## otherwise H-saturated Si(110), reaction SiCl4(g) → SiCl3* + Cl* (dissociative adsorption) at two top atoms that face each other across a trough (bare Si and bare Si), surface supercell of 1.25 nm²
transition-state theory on HSE06-D3(BJ)//r²SCAN+rVV10 results
remark: r2SCAN+rVV10 missed its lab check on barriers
log10 of the surface reaction rate constant in s⁻¹, starting from the adsorbed state, at 800 °C: 9.6
log10 of the surface reaction rate constant in s⁻¹, starting from the adsorbed state, at 1000 °C: 10.1